Relaxed structures from a DFT study of an O vacancy near the interface of amorphous ZrO2 on amorphous Al2O3

They can include metastable forms and reference structures, such as a clean host or a free molecule. Learned potentials proposed many of the starting structures, and made any amorphous part.

A periodic cell (Al52O157Zr40, charge +2), relaxed in r2SCAN:
249
Lattice="11 0 0 0 11 0 0 0 23.5601" pbc="T T T"
Al 3.279 7.083 0.14
O 0.741 4.462 0.155
Zr 0.053 6.523 0.199
Zr 4.656 2.183 0.418
O 7.154 7.284 0.404
Zr 1.146 9.437 0.372
O 9.627 3.05 0.53
O 3.747 5.355 0.544
O 2.348 0.111 0.559
Zr 8.135 1.742 0.78
O 10.124 8.265 1.04
Zr 8.074 8.929 1.041
Zr 4.52 9.932 1.088
O 1.707 7.511 1.28
O 8.672 10.915 1.313
O 4.406 7.707 1.459
O 0.893 1.926 1.638
O 7.43 4.997 1.588
O 6.354 9.801 1.787
Zr 5.336 5.728 1.917
O 4.339 1.014 1.994
O 5.001 3.615 2.001
O 10.243 5.836 2.117
Zr 0.031 3.773 2.193
O 0.763 9.808 2.374
O 6.948 1.566 2.507
O 3.33 9.816 2.727
Zr 2.099 0.569 2.75
O 1.63 4.301 3.117
Zr 10.615 8.097 3.063
O 8.517 8.949 3.107
Zr 2.976 7.892 3.298
Zr 8.3 5.345 3.387
O 3.937 6.09 3.415
O 6.654 6.71 3.363
Zr 7.425 10.783 3.508
Zr 5.21 2.328 3.585
O 9.504 3.616 3.59
O 1.21 7.112 3.951
O 9.112 0.801 4.127
O 3.333 1.519 4.13
O 6.943 3.927 4.21
O 0.98 0.783 4.437
O 9.366 6.962 4.394
O 6.005 9.55 4.447
Zr 2.7 4.942 4.662
O 4.414 3.821 4.753
Zr 7.429 7.95 4.865
O 6.55 1.373 5.036
Zr 8.351 2.524 5.02
O 10.842 9.005 4.971
O 3.428 8.369 5.21
Zr 10.395 10.897 5.477
O 8.387 9.799 5.573
O 1.801 3.376 5.691
O 7.469 6.001 5.729
Zr 2.357 1.418 5.963
Zr 5.811 4.729 6.022
Zr 10.907 7.152 6.019
O 1.582 5.91 6.152
Zr 4.768 9.487 6.162
O 10.016 2.01 6.304
O 10.164 5.197 6.293
O 4.158 0.468 6.388
O 4.134 5.893 6.426
O 7.659 3.479 6.72
O 6.499 8.367 6.667
O 1.292 10.896 6.739
Zr 0.698 4.137 7.223
O 4.832 3.283 7.301
O 1.086 8.114 7.411
Zr 8.457 5.282 7.536
Zr 7.797 9.78 7.544
O 9.895 10.517 7.536
Zr 5.721 1.465 7.618
Zr 2.867 6.932 7.638
O 9.323 7.36 7.629
O 7.757 0.887 7.71
O 1.524 2.357 8.018
O 6.389 5.309 8.011
O 3.749 8.759 7.971
O 5.807 10.388 7.989
Zr 9.536 1.699 8.291
Zr 0.681 9.918 8.383
O 9.968 3.819 8.45
O 1.564 5.453 8.529
O 3.962 1.076 9.046
Zr 5.126 4.24 9.134
O 6.128 2.427 9.373
O 4.085 6.07 9.472
O 8.351 9.399 9.47
Zr 4.275 10.076 9.549
O 10.912 0.781 9.577
O 8.489 5.628 9.585
Zr 9.381 7.534 9.83
O 2.124 10.488 9.791
Zr 2.187 1.817 9.869
O 3.214 3.642 9.948
O 0.011 8.746 9.938
O 8.93 2.319 10.188
O 5.759 8.531 10.166
O 2.263 7.452 10.271
Zr 2.108 5.387 10.47
O 0.699 3.872 10.703
Zr 9.538 4.215 10.67
O 5.703 10.993 10.772
O 10.483 6.232 11.07
Zr 4.449 7.329 11.094
O 5.664 4.061 11.216
Zr 7.226 9.7 11.154
Zr 5.421 1.911 11.318
Zr 1.514 9.107 11.405
O 3.642 9.17 11.421
Zr 10.044 1.007 11.514
O 8.352 7.903 11.531
O 3.548 1.583 11.757
O 8.052 0.481 11.912
O 1.146 1.628 11.853
O 10.853 10.191 12.148
O 3.177 5.974 12.222
O 6.093 6.642 12.31
Al 0.746 3.388 12.435
O 8.305 4.682 12.367
Al 6.534 4.94 12.402
O 10.074 2.852 12.452
Al 10.533 6.585 12.821
O 0.949 7.707 12.897
Al 2.408 1.383 13.148
O 0.512 5.116 13.141
Al 7.521 7.483 13.092
O 6.08 1.833 13.207
O 6.958 9.203 13.151
O 2.06 10.367 13.27
Al 2.384 6.83 13.542
Al 7.809 1.144 13.6
O 1.978 3.216 13.739
O 9.661 0.59 13.837
O 9.043 6.818 13.883
Al 0.224 10.543 13.908
O 3.538 8.114 14.014
O 6.601 4.661 14.141
Al 8.417 4.315 14.245
O 3.669 0.905 14.437
Al 3.391 9.882 14.397
O 8.355 2.583 14.497
O 0.926 1.126 14.71
Al 1.155 4.511 14.761
O 6.914 0.311 14.908
Al 5.386 1.343 14.873
Al 10.086 2.032 14.862
O 6.692 7.454 14.926
Al 6.841 9.543 14.895
O 10.355 3.898 15.037
O 1.844 6.187 15.07
Al 4.887 7.56 15.106
O 4.26 5.861 15.158
O 5.065 9.502 15.301
O 10.872 9.537 15.32
Al 5.417 4.617 15.412
O 5.141 2.92 15.68
Al 2.322 0.979 15.849
O 8.315 9.093 15.801
Al 8.373 7.214 15.884
O 8.416 5.182 15.967
O 2.76 10.256 16.033
O 9.759 1.192 16.422
O 10.15 6.913 16.439
Al 9.415 10.353 16.454
O 1.018 4.572 16.611
Al 10.252 5.054 16.552
Al 2.894 6.402 16.573
Al 0.196 8.346 16.619
O 5.059 0.742 16.858
O 4.322 7.607 16.868
O 2.395 2.168 17.046
O 5.865 4.981 17.124
Al 4.327 10.113 17.067
Al 5.453 2.374 17.361
O 1.716 7.706 17.353
O 7.265 2.841 17.492
Al 7.576 4.735 17.493
Al 8.562 1.641 17.635
O 7.487 7.082 17.611
Al 2.07 3.713 17.735
O 10.441 9.616 17.734
O 8.095 10.956 17.745
O 3.228 5.152 17.857
Al 5.758 7.604 17.956
O 5.693 9.378 18.078
O 9.791 4.513 18.176
O 3.061 10.097 18.467
O 4.557 3.102 18.674
Al 4.894 4.928 18.652
Al 2.224 8.567 18.828
Al 7.067 10.136 18.881
O 9.169 2.042 19.23
O 1.076 3.681 19.204
O 7.674 5.075 19.228
O 5.332 6.575 19.302
Al 10.727 10.349 19.323
Al 8.104 6.898 19.427
Al 10.936 5.111 19.538
O 0.897 0.636 19.582
Al 2.676 0.272 19.735
O 9.842 6.763 19.748
O 7.798 8.759 19.674
Al 8.753 3.745 19.753
O 0.768 8.996 19.792
O 1.174 6.235 20.139
O 6.712 0.343 20.192
O 3.093 7.882 20.174
O 2.766 1.94 20.258
Al 1.018 2.304 20.317
Al 4.004 3.148 20.488
O 5.324 4.451 20.475
O 9.504 10.77 20.499
Al 8.265 1.231 20.633
Al 0.116 7.599 20.635
O 10.103 4.186 20.836
O 7.702 2.933 20.909
O 3.728 10.545 20.947
Al 2.742 6.254 21.016
O 7.32 6.896 21.117
Al 5.759 6.056 21.177
O 2.967 4.447 21.297
Al 7.325 8.619 21.402
Al 5.336 0.21 21.468
Al 4.023 8.76 21.452
O 5.041 2.147 21.558
O 5.729 9.3 21.625
Al 6.343 3.424 21.823
O 4.357 6.9 21.939
O 0.493 2.397 22.036
O 0.153 8.08 22.323
Al 9.563 10.636 22.279
O 8.495 1.02 22.404
O 8.467 9.283 22.548
Al 10.351 3.805 22.611
O 6.432 5.036 22.567
O 1.968 6.295 22.648
O 9.439 5.487 22.981
O 0.118 10.948 23.008
Al 2.501 4.485 23.093
O 3.159 8.858 23.084
O 5.188 0.28 23.246
O 2.784 2.714 23.395
Al 1.289 1.496 23.467
O 6.573 2.673 23.463
Al 7.757 5.701 23.518

A periodic cell (Al52O157Zr40, charge +2), relaxed in r2SCAN:
249
Lattice="11 0 0 0 11 0 0 0 23.5601" pbc="T T T"
Al 3.197 7.145 0.13
O 0.693 4.518 0.162
Zr 10.988 6.559 0.171
Zr 4.601 2.232 0.443
Zr 1.065 9.479 0.403
O 3.697 5.424 0.53
O 7.06 7.252 0.478
O 2.289 0.145 0.582
O 9.593 3.075 0.574
Zr 8.101 1.769 0.842
O 10.068 8.285 1.059
Zr 8.007 8.912 1.092
Zr 4.464 9.968 1.087
O 1.63 7.544 1.262
O 8.617 10.914 1.339
O 4.348 7.773 1.423
O 7.415 4.975 1.595
O 0.864 1.953 1.689
O 6.297 9.822 1.801
Zr 5.333 5.779 1.869
O 4.318 1.048 2.001
O 4.976 3.651 1.994
O 10.197 5.857 2.108
Zr 0.009 3.81 2.197
O 0.732 9.82 2.396
O 6.942 1.572 2.576
O 3.307 9.852 2.748
Zr 2.084 0.593 2.791
O 1.633 4.325 3.081
Zr 10.629 8.052 3.066
O 8.488 8.944 3.133
Zr 2.981 7.917 3.314
Zr 8.276 5.331 3.408
O 3.945 6.127 3.379
O 6.643 6.704 3.362
Zr 7.407 10.768 3.53
Zr 5.2 2.361 3.594
O 9.506 3.61 3.606
O 1.245 7.067 3.922
O 9.099 0.733 4.176
O 3.345 1.538 4.155
O 6.945 3.885 4.208
O 9.391 6.949 4.396
O 0.996 0.754 4.479
O 6.029 9.542 4.488
Zr 2.687 4.968 4.625
O 4.418 3.88 4.698
Zr 7.455 7.928 4.88
Zr 8.389 2.488 5.031
O 10.902 8.956 4.971
O 6.526 1.382 5.12
O 3.444 8.353 5.222
Zr 10.43 10.83 5.514
O 1.826 3.373 5.649
O 8.453 9.695 5.622
O 7.534 5.95 5.674
Zr 2.378 1.4 6.003
Zr 5.841 4.729 5.973
Zr 10.916 7.133 6.06
O 1.61 5.902 6.157
Zr 4.793 9.445 6.201
O 10.073 1.958 6.277
O 10.208 5.159 6.3
O 4.183 0.421 6.392
O 4.169 5.878 6.435
O 7.714 3.438 6.714
O 6.524 8.298 6.682
O 1.347 10.838 6.765
O 4.893 3.237 7.189
Zr 0.759 4.103 7.213
O 1.119 8.069 7.45
Zr 5.826 1.423 7.462
Zr 8.507 5.232 7.53
O 7.839 0.792 7.617
O 9.373 7.329 7.629
Zr 7.857 9.679 7.577
O 9.979 10.437 7.574
Zr 2.905 6.897 7.654
O 1.639 2.306 7.947
O 6.445 5.314 7.951
O 3.778 8.741 8.002
O 5.875 10.355 7.98
Zr 9.609 1.582 8.254
O 10.047 3.707 8.432
Zr 0.818 9.863 8.447
O 1.566 5.443 8.534
Zr 5.132 4.232 9.013
O 4.108 1.05 9.072
O 6.256 2.444 9.216
O 4.12 6.068 9.413
O 0.078 0.724 9.533
O 8.46 9.298 9.497
O 8.637 5.567 9.555
Zr 4.373 10.038 9.582
Zr 2.289 1.781 9.842
O 3.26 3.64 9.771
O 2.256 10.427 9.845
Zr 9.526 7.433 9.876
O 0.114 8.713 10.038
O 8.957 2.124 10.1
O 5.831 8.486 10.172
O 2.331 7.398 10.329
Zr 2.155 5.317 10.47
Zr 9.63 4.008 10.589
O 0.879 3.666 10.678
O 5.861 10.939 10.802
O 5.625 4.062 11.049
Zr 5.588 1.903 11.074
O 10.729 6.052 11.05
Zr 4.526 7.253 11.086
Zr 7.352 9.607 11.179
Zr 10.239 0.771 11.454
O 3.73 9.109 11.488
O 3.692 1.706 11.608
O 8.515 7.807 11.566
Zr 1.61 8.928 11.562
O 1.304 1.399 11.844
O 8.302 0.3 11.976
O 8.3 4.459 12.123
O 10.15 2.67 12.222
O 3.276 5.836 12.195
O 6.217 6.547 12.201
Al 6.574 4.814 12.253
O 10.966 10.024 12.328
Al 0.845 3.11 12.385
Al 10.793 6.309 12.817
O 6.512 2.095 12.899
Al 2.735 1.207 13.037
O 1.207 7.409 13.048
Al 7.624 7.308 13.092
O 7.066 9.056 13.148
O 0.573 4.749 13.218
O 2.135 10.423 13.423
Al 8.212 1.394 13.493
O 2.085 2.848 13.727
O 9.165 6.312 13.672
Al 2.835 6.551 13.784
O 4.249 0.601 13.938
O 9.934 0.75 13.882
O 6.692 4.592 14.012
Al 8.47 4.543 14.095
O 3.679 8.131 14.067
Al 0.338 10.577 14.086
Al 3.619 9.915 14.339
Al 5.662 1.536 14.379
O 8.795 2.837 14.471
O 4.435 5.84 14.624
O 7.112 0.502 14.693
Al 1.391 4.178 14.714
Al 6.992 9.74 14.748
O 6.839 7.22 14.876
Al 5.016 7.479 15.129
Al 10.337 2.02 15.19
O 0.908 0.919 15.312
Al 5.475 4.622 15.256
O 2.037 5.743 15.264
O 5.359 9.432 15.357
O 10.791 9.533 15.403
O 5.194 2.865 15.479
O 10.983 3.72 15.657
O 8.24 9.15 15.822
O 8.483 5.157 15.941
O 3.126 10.316 16.007
Al 8.198 7.291 16.078
O 9.951 7.056 16.423
O 9.6 1.16 16.541
Al 2.078 0.608 16.601
Al 10.252 5.168 16.62
Al 9.313 10.37 16.56
Al 0.045 8.403 16.712
O 4.334 7.364 16.794
Al 4.679 10.203 16.868
O 5.877 4.907 17.016
Al 2.315 6.271 17.02
O 2.515 2.189 17.064
O 5.287 0.746 17.189
Al 5.436 2.427 17.231
O 1.662 7.974 17.354
O 7.211 2.823 17.458
Al 7.651 4.61 17.452
O 0.713 5.615 17.515
Al 8.414 1.596 17.731
O 7.333 7.184 17.667
O 10.359 9.7 17.842
O 7.963 10.906 17.818
Al 5.584 7.607 17.995
O 9.565 4.405 18.125
O 3.209 5.108 18.07
O 5.458 9.358 18.235
Al 2.568 3.362 18.293
O 2.371 10.553 18.323
O 4.518 3.147 18.605
Al 4.973 4.947 18.624
Al 2.041 8.853 18.84
Al 6.885 10.175 18.959
O 1.002 3.657 19.066
O 7.556 5.082 19.2
Al 0.057 5.198 19.164
O 9.047 2.034 19.295
O 5.277 6.569 19.348
Al 7.978 6.913 19.442
Al 10.598 10.448 19.453
O 9.738 6.759 19.663
O 7.654 8.787 19.716
Al 2.435 0.511 19.805
O 0.659 0.827 19.84
Al 8.754 3.808 19.758
O 0.619 9.077 19.904
O 2.671 2.225 20.022
O 3.017 8.053 20.061
O 1.104 6.295 20.151
O 6.613 0.423 20.252
Al 0.618 2.569 20.386
O 5.325 4.441 20.49
Al 3.978 3.248 20.6
Al 10.975 7.589 20.615
O 9.334 10.777 20.592
Al 8.174 1.278 20.718
O 10.252 4.045 20.753
O 3.595 10.682 20.842
O 7.742 3.041 21.019
Al 2.665 6.348 20.979
Al 5.667 6.077 21.199
O 7.236 6.909 21.167
O 2.927 4.536 21.311
Al 7.197 8.647 21.428
Al 3.897 8.851 21.405
Al 5.223 0.272 21.459
O 4.968 2.198 21.603
O 5.595 9.366 21.582
Al 6.323 3.459 21.876
O 4.248 6.975 21.866
O 0.445 2.424 22.16
O 10.982 8.06 22.309
Al 9.437 10.639 22.368
O 8.399 1.046 22.481
Al 10.298 3.83 22.639
O 6.306 5.071 22.634
O 1.902 6.361 22.633
O 8.316 9.293 22.607
O 9.366 5.461 22.92
O 3.063 8.917 23.046
Al 2.446 4.555 23.101
O 0.014 10.954 23.054
O 5.075 0.311 23.229
O 2.741 2.774 23.399
Al 1.241 1.532 23.527
O 6.534 2.68 23.498
Al 7.704 5.696 23.528

A periodic cell (Al52O157Zr40, charge +2), relaxed in r2SCAN:
249
Lattice="11 0 0 0 11 0 0 0 23.5601" pbc="T T T"
Al 3.188 7.194 0.145
O 0.663 4.535 0.189
Zr 10.936 6.581 0.191
O 7.023 7.259 0.44
Zr 1.046 9.508 0.443
Zr 4.627 2.219 0.462
O 2.278 0.169 0.599
O 9.596 3.071 0.585
O 3.663 5.474 0.586
Zr 8.129 1.74 0.851
O 10.041 8.303 1.078
Zr 7.978 8.912 1.098
Zr 4.449 9.982 1.099
O 1.602 7.593 1.309
O 8.628 10.889 1.345
O 4.333 7.806 1.44
O 7.385 4.996 1.585
O 0.874 1.983 1.688
O 6.287 9.841 1.805
Zr 5.316 5.796 1.891
O 4.336 1.034 2.011
O 4.963 3.656 1.998
O 10.154 5.86 2.119
Zr 10.993 3.823 2.213
O 0.682 9.873 2.414
O 6.947 1.571 2.566
Zr 2.075 0.617 2.806
O 3.263 9.86 2.752
O 1.622 4.355 3.08
Zr 10.599 8.08 3.081
O 8.467 8.937 3.139
Zr 2.951 7.924 3.329
Zr 8.26 5.333 3.399
O 3.931 6.14 3.396
O 6.633 6.712 3.361
Zr 5.212 2.363 3.603
O 9.493 3.618 3.613
Zr 7.398 10.769 3.554
O 1.206 7.089 3.952
O 3.339 1.564 4.148
O 9.107 0.742 4.153
O 6.93 3.882 4.209
O 9.373 6.949 4.403
O 0.999 0.774 4.497
O 6.011 9.516 4.482
Zr 2.693 4.956 4.635
O 4.42 3.872 4.718
Zr 7.446 7.923 4.886
Zr 8.377 2.487 5.027
O 10.872 8.968 4.983
O 6.54 1.359 5.088
O 3.416 8.352 5.231
Zr 10.422 10.851 5.509
O 1.82 3.365 5.644
O 8.418 9.729 5.607
O 7.513 5.942 5.683
Zr 2.395 1.397 6.017
Zr 5.833 4.716 6.007
Zr 10.928 7.127 6.042
O 1.618 5.892 6.158
Zr 4.787 9.428 6.198
O 4.208 0.402 6.335
O 10.053 1.948 6.274
O 10.207 5.162 6.301
O 4.173 5.879 6.441
O 7.716 3.433 6.714
O 6.526 8.285 6.686
O 1.362 10.833 6.767
O 4.892 3.211 7.219
Zr 0.754 4.098 7.208
O 1.112 8.056 7.45
Zr 5.792 1.386 7.512
Zr 8.501 5.228 7.527
O 7.817 0.783 7.639
O 9.355 7.336 7.617
Zr 7.855 9.671 7.571
O 9.975 10.437 7.56
Zr 2.903 6.883 7.669
O 1.623 2.305 7.934
O 6.44 5.27 7.987
O 3.771 8.726 8.007
O 5.864 10.322 7.979
Zr 9.594 1.573 8.253
O 10.043 3.694 8.421
Zr 0.814 9.855 8.436
O 1.565 5.43 8.532
O 4.017 0.978 8.936
Zr 5.137 4.171 9.065
O 6.195 2.368 9.291
O 4.129 6.031 9.429
O 0.072 0.715 9.525
O 8.652 5.557 9.548
O 8.478 9.307 9.489
Zr 4.36 10.025 9.582
Zr 2.301 1.761 9.812
O 3.248 3.622 9.779
Zr 9.54 7.424 9.849
O 2.237 10.393 9.866
O 0.118 8.707 10.032
O 8.942 2.121 10.091
O 5.84 8.472 10.172
O 2.342 7.389 10.302
Zr 2.149 5.311 10.47
Zr 9.645 3.992 10.573
O 0.869 3.661 10.661
O 5.869 10.935 10.759
O 10.757 6.051 11.026
O 5.63 4.013 11.108
Zr 4.535 7.236 11.08
Zr 5.684 1.874 11.243
Zr 7.359 9.598 11.155
Zr 10.251 0.749 11.451
O 8.53 7.783 11.529
Zr 1.617 8.921 11.539
O 3.738 9.095 11.486
O 3.748 1.656 11.564
O 1.342 1.391 11.818
O 8.312 0.31 11.985
O 8.317 4.434 12.115
O 10.162 2.643 12.203
O 3.275 5.827 12.19
O 6.235 6.538 12.184
Al 6.598 4.815 12.261
O 10.981 10.009 12.332
Al 0.854 3.083 12.358
Al 10.808 6.306 12.79
Al 2.786 1.202 13.01
O 1.221 7.394 13.041
O 6.537 2.048 13.062
Al 7.66 7.284 13.064
O 7.132 9.03 13.113
O 0.56 4.73 13.188
O 2.15 10.435 13.416
Al 8.252 1.379 13.534
O 9.192 6.297 13.649
O 2.095 2.836 13.709
Al 2.853 6.555 13.779
O 4.291 0.565 13.903
O 10.019 0.759 13.89
O 6.737 4.616 14.012
O 3.695 8.127 14.036
Al 8.505 4.525 14.083
Al 0.389 10.573 14.086
Al 3.641 9.9 14.292
O 8.863 2.832 14.489
Al 5.686 1.395 14.613
O 4.451 5.862 14.599
O 7.25 0.418 14.716
Al 1.391 4.186 14.659
Al 7.086 9.67 14.721
O 6.885 7.219 14.853
Al 5.051 7.49 15.101
Al 10.401 2.003 15.217
Al 5.495 4.653 15.226
O 2.048 5.719 15.254
O 5.427 9.395 15.264
O 0.987 0.923 15.386
O 5.141 2.935 15.412
O 10.873 9.533 15.418
O 0.053 3.693 15.678
O 8.307 9.099 15.833
O 8.511 5.149 15.932
O 3.187 10.24 15.992
Al 8.231 7.246 16.076
O 9.987 7.02 16.407
O 5.394 0.793 16.607
O 9.649 1.134 16.555
Al 10.261 5.135 16.629
Al 9.326 10.354 16.576
Al 2.018 0.349 16.692
Al 0.059 8.374 16.711
Al 4.789 10.181 16.745
O 4.412 7.408 16.768
O 5.911 4.912 16.987
Al 2.268 6.182 17.027
Al 5.503 2.449 17.107
O 7.255 2.798 17.374
Al 7.663 4.59 17.435
O 1.649 7.871 17.362
O 0.696 5.554 17.547
Al 8.451 1.587 17.721
O 2.52 1.664 17.708
O 7.361 7.169 17.672
O 10.365 9.671 17.848
O 7.965 10.905 17.814
O 3.211 5.037 18.049
Al 5.616 7.63 17.991
O 9.544 4.37 18.121
O 5.525 9.434 18.179
O 2.225 10.321 18.285
O 4.568 3.081 18.432
Al 2.658 3.269 18.404
Al 4.983 4.888 18.604
Al 1.958 8.711 18.888
Al 6.957 10.149 18.999
O 1.031 3.614 19.064
O 7.506 5.021 19.195
Al 0.06 5.134 19.193
O 9.029 2.031 19.295
O 5.288 6.553 19.322
Al 2.505 0.632 19.466
Al 7.936 6.857 19.451
Al 10.658 10.432 19.46
O 9.684 6.673 19.673
O 7.649 8.74 19.748
O 0.712 0.824 19.799
Al 8.75 3.795 19.758
O 0.546 8.989 19.934
O 2.987 8.009 20.102
O 6.624 0.43 20.241
O 2.69 2.29 20.164
O 1.066 6.275 20.181
Al 0.67 2.533 20.407
O 5.183 4.414 20.471
Al 10.878 7.528 20.636
O 3.628 10.735 20.642
O 9.354 10.772 20.57
Al 8.189 1.269 20.721
O 10.258 4.033 20.744
Al 3.849 3.304 20.925
O 7.753 3.036 21.035
Al 2.604 6.391 21.052
Al 5.601 6.056 21.18
O 7.191 6.864 21.178
Al 5.195 0.274 21.413
O 2.823 4.61 21.443
Al 3.859 8.904 21.375
Al 7.155 8.602 21.458
O 5.568 9.365 21.544
O 4.982 2.21 21.669
Al 6.343 3.424 21.901
O 4.222 6.976 21.896
O 0.442 2.427 22.177
O 10.856 8.027 22.314
Al 9.434 10.604 22.346
O 8.413 1.027 22.478
Al 10.287 3.829 22.642
O 6.256 5.039 22.611
O 8.276 9.293 22.606
O 1.851 6.438 22.702
O 9.334 5.447 22.92
O 3.048 8.958 23.033
O 0 10.942 23.049
O 5.022 0.287 23.195
Al 2.404 4.604 23.212
O 2.773 2.807 23.39
Al 1.246 1.545 23.531
O 6.561 2.661 23.525
Al 7.66 5.695 23.501

A periodic cell (Al52O157Zr40, charge +1, net moment 1 μB), relaxed in r2SCAN:
249
Lattice="11 0 0 0 11 0 0 0 23.5601" pbc="T T T"
Al 7.735 5.705 -0.002
O 0.7 4.489 0.125
Al 3.253 7.105 0.116
Zr 0.027 6.544 0.168
Zr 4.601 2.214 0.417
Zr 1.11 9.457 0.385
O 9.592 3.076 0.499
O 3.713 5.374 0.535
O 7.117 7.272 0.481
O 2.305 0.139 0.566
Zr 8.103 1.779 0.815
O 10.111 8.286 1.048
Zr 8.057 8.925 1.063
Zr 4.496 9.95 1.077
O 1.675 7.529 1.266
O 4.381 7.733 1.433
O 8.615 10.935 1.383
O 7.424 4.978 1.615
O 0.841 1.932 1.655
O 6.325 9.801 1.787
Zr 5.329 5.746 1.884
O 4.325 1.04 1.995
O 4.977 3.634 2
O 10.226 5.861 2.118
Zr 10.997 3.795 2.158
O 0.762 9.8 2.387
O 6.95 1.587 2.582
O 3.326 9.842 2.726
Zr 2.081 0.583 2.76
O 1.606 4.302 3.079
Zr 10.633 8.042 3.061
O 8.508 8.935 3.117
Zr 2.976 7.904 3.275
Zr 8.279 5.333 3.42
O 3.93 6.107 3.381
O 6.635 6.697 3.376
Zr 7.425 10.77 3.487
Zr 5.183 2.356 3.59
O 9.487 3.595 3.573
O 1.244 7.057 3.919
O 3.305 1.562 4.124
O 9.091 0.746 4.18
O 6.934 3.907 4.22
O 9.38 6.951 4.401
O 0.981 0.747 4.461
O 6.033 9.552 4.461
Zr 2.656 4.971 4.618
O 4.398 3.878 4.704
Zr 7.443 7.938 4.871
Zr 8.358 2.497 5.027
O 10.89 8.962 4.966
O 6.506 1.406 5.133
O 3.432 8.364 5.185
Zr 10.411 10.839 5.51
O 8.441 9.706 5.62
O 1.803 3.384 5.656
O 7.51 5.969 5.699
Zr 2.349 1.407 5.977
Zr 5.81 4.745 5.983
Zr 10.891 7.146 6.064
O 1.582 5.912 6.16
Zr 4.774 9.455 6.159
O 4.162 0.428 6.321
O 10.043 1.976 6.286
O 10.174 5.172 6.294
O 4.143 5.897 6.435
O 7.696 3.451 6.721
O 6.504 8.316 6.668
O 1.311 10.86 6.765
O 4.856 3.256 7.203
Zr 0.722 4.123 7.214
O 1.096 8.095 7.441
Zr 5.773 1.433 7.457
Zr 8.475 5.249 7.539
O 9.355 7.341 7.642
Zr 7.821 9.707 7.572
O 9.932 10.466 7.568
O 7.797 0.821 7.656
Zr 2.874 6.914 7.66
O 1.562 2.326 7.944
O 5.833 10.371 7.943
O 6.411 5.307 7.971
O 3.76 8.752 7.974
Zr 9.563 1.631 8.261
O 9.998 3.757 8.443
Zr 0.746 9.883 8.437
O 1.535 5.459 8.536
O 3.997 1.038 8.936
Zr 5.1 4.224 9.037
O 6.183 2.43 9.246
O 4.093 6.069 9.418
O 10.996 0.75 9.543
O 8.4 9.326 9.498
Zr 4.316 10.07 9.541
O 8.573 5.605 9.574
Zr 2.245 1.791 9.809
O 3.217 3.648 9.801
O 2.187 10.45 9.822
Zr 9.455 7.473 9.895
O 0.062 8.715 10.017
O 8.941 2.202 10.141
O 5.801 8.518 10.158
O 2.3 7.433 10.279
Zr 2.129 5.353 10.473
Zr 9.595 4.096 10.628
O 0.813 3.748 10.668
O 5.813 10.974 10.718
O 5.592 4.067 11.088
O 10.629 6.098 11.088
Zr 4.486 7.298 11.065
Zr 5.598 1.913 11.15
Zr 7.287 9.649 11.19
O 3.686 9.148 11.441
Zr 10.152 0.903 11.47
O 3.691 1.61 11.543
Zr 1.565 8.993 11.521
O 8.45 7.874 11.594
O 1.265 1.479 11.81
O 8.179 0.397 11.945
O 8.233 4.5 12.167
O 3.248 5.923 12.187
O 6.162 6.597 12.22
O 10.162 2.776 12.307
Al 6.505 4.867 12.294
O 10.9 10.115 12.252
Al 0.867 3.218 12.394
Al 10.755 6.355 12.852
Al 2.685 1.255 12.983
O 6.39 2.089 13.013
O 1.133 7.512 12.982
Al 7.555 7.38 13.113
O 0.653 4.854 13.224
O 6.968 9.126 13.174
O 2.087 10.435 13.36
Al 8.055 1.347 13.547
O 2.184 2.961 13.622
O 9.104 6.377 13.703
Al 2.726 6.654 13.74
O 9.774 0.727 13.867
O 4.119 0.67 14.007
Al 0.268 10.621 13.986
O 6.609 4.648 14.055
Al 8.395 4.57 14.119
O 3.61 8.188 14.055
Al 3.541 9.961 14.387
Al 5.559 1.52 14.513
O 8.642 2.836 14.467
O 4.347 5.882 14.681
O 7.002 0.461 14.765
Al 1.497 4.246 14.793
O 6.77 7.325 14.911
Al 6.859 9.685 14.852
O 0.865 1.146 14.979
Al 10.218 2.107 15.063
Al 4.92 7.535 15.146
O 1.897 6.014 15.215
Al 5.379 4.639 15.303
O 5.181 9.462 15.446
O 10.835 9.618 15.382
O 10.875 3.797 15.517
O 5.129 2.883 15.568
O 8.257 9.15 15.803
O 8.46 5.22 15.943
O 2.902 10.436 15.994
Al 8.225 7.279 16.066
Al 2.054 0.938 16.204
O 10.019 7.052 16.44
O 9.665 1.2 16.498
Al 9.326 10.401 16.516
Al 10.27 5.181 16.611
Al 0.084 8.443 16.68
O 4.239 7.391 16.837
Al 2.465 6.356 16.925
O 5.872 4.962 17.026
Al 4.352 10.205 17.128
O 5.144 0.73 17.162
Al 5.436 2.39 17.308
O 2.315 2.096 17.379
O 7.228 2.822 17.409
Al 7.631 4.621 17.442
O 1.63 7.911 17.394
O 0.85 5.362 17.497
Al 8.472 1.634 17.7
Al 1.982 3.795 17.732
O 7.357 7.186 17.659
O 10.366 9.702 17.797
O 7.988 10.948 17.771
O 3.249 5.13 18.014
Al 5.597 7.583 17.984
O 9.583 4.416 18.106
O 5.538 9.328 18.212
O 2.947 10.185 18.439
Al 4.969 4.909 18.646
O 4.653 3.114 18.698
Al 2.138 8.686 18.9
Al 6.943 10.156 18.915
O 0.999 3.604 19.206
O 7.561 5.081 19.185
O 9.056 2.063 19.28
Al -0.001 5.13 19.301
O 5.29 6.556 19.346
Al 8.013 6.915 19.421
Al 10.673 10.394 19.401
O 9.774 6.791 19.62
Al 2.675 0.367 19.716
O 0.874 0.648 19.653
O 7.742 8.804 19.709
Al 8.735 3.817 19.771
O 0.677 9.02 19.855
O 1.125 6.263 20.145
O 6.669 0.381 20.238
O 3.061 7.931 20.163
O 2.751 1.99 20.33
Al 0.996 2.316 20.361
Al 4.009 3.186 20.481
O 5.337 4.455 20.541
Al 0.013 7.567 20.607
O 9.45 10.825 20.556
Al 8.208 1.279 20.697
O 10.118 4.29 20.775
O 3.719 10.577 20.909
O 7.75 3.019 21.032
Al 2.694 6.282 20.987
O 7.281 6.908 21.139
Al 5.714 6.073 21.214
O 2.95 4.484 21.29
Al 7.281 8.639 21.419
Al 3.989 8.798 21.449
Al 5.301 0.251 21.484
O 5.024 2.181 21.592
O 5.691 9.323 21.674
Al 6.321 3.467 21.869
O 4.313 6.941 21.943
O 0.423 2.409 22.052
O 0.058 8.059 22.302
Al 9.502 10.649 22.319
O 8.401 1.004 22.469
Al 10.301 3.852 22.552
O 6.368 5.078 22.647
O 1.939 6.327 22.636
O 8.424 9.281 22.581
O 9.394 5.509 22.977
O 0.055 10.962 23.047
Al 2.466 4.515 23.073
O 3.112 8.894 23.075
O 5.137 0.312 23.255
O 2.725 2.742 23.402
Al 1.231 1.521 23.482
O 6.536 2.697 23.512
